Calculated properties

* barium chromium oxide (Ba<sub>2</sub>Cr<sub>7</sub>O<sub>14</sub>) (R-3m): HSE06 hybrid DFT max abs(m) in Cr atomic spheres 2.64 μ_B
* intermetallic SrLaZn (I4mm): r2SCAN meta-GGA cell volume per atom 34.3 Å3/atom